DFT results

With GGA-PBEsol, we obtain for the band of the symmetric C-H stretch of CH2 bonded to C and N (2 modes per cell) at the reacting site before the step O-H* + (O)2Hf(NEtMe)2* → (O)3Hf(NEtMe)* + HNEtMe (earlier: Hf(NEtMe)4 binds at O-H and loses NEtMe as HNEtMe, then the grafted group loses NEtMe as HNEtMe to another O-H) on a-SiO2 terminated by OH at an areal density of 4.1 nm⁻² (simulation cell of 1.5 nm²) (remark: such values missed their lab check in r2SCAN+rVV10; one small patch, and a learned potential made the glass) a harmonic band position averaged over modes with intensities as weights of 2883 cm⁻¹.